Simulation summary

alpha-LiAlO₂ (space group R3̄m, rhombohedral), ε_biax = +2% in the (0001) plane / DFT (PBE) (remark: without LO-TO splitting) / highest optical phonon frequency at Γ 679 cm^-1
CdCl2-type NiCl₂, ε_biax = -1.5% in the (0001) plane / DFT-LDA (remark: without LO-TO splitting) / highest optical phonon frequency at Γ 284 cm^-1
SrZrO₃ (space group Pm3̄m, cubic), constrained to the SrTiO₃ lattice / WC (remark: without LO-TO splitting) / highest optical phonon frequency at Γ 852 cm^-1
TiSn₃O₈ (space group I4̄2m, tetragonal) / DFT (PBEsol) (remark: without LO-TO splitting) / highest optical phonon frequency at Γ 707 cm^-1